Calculated properties

LDA run on Fe4CoPt2Ni (R3m) finished: lattice constant a = 4.056 angstrom, c-axis length = 20.22 angstrom, mass per unit volume = 12.65 g/cm³, mean nearest-neighbor separation = 2.373 angstrom
PBEsol run on SrAgSeH (P4/nmm) (remark: doubtful) finished: directionally averaged hole effective mass (harmonic mean) = 0.618 m_0
PBEsol run on InLiCs2Br6 (P4/mmm) finished: atomic volume = 32.8 Å^3/atom
r²SCAN run on Ba2CoB2O6 (C2/m) finished: largest local spin magnetic moment μ_spin = 2.710 Bohr magnetons
PBEsol run on Ta2HfSi6 (C222) finished: atomic volume = 14.8 Å^3/atom
PBEsol run on ZrSSe, atomically thin sheet, lattice parameters set to SnSSe values finished: calculated bandgap = 0.72 eV
PBE run on MnP-type platinum monogermanide (Pnma) finished: density of states N(E) averaged over approximately EF ± 0.2 eV = 0.244 states/eV per atom
LDA run on VNbCN (Pmm2) finished: heat of formation = -0.87 eV/atom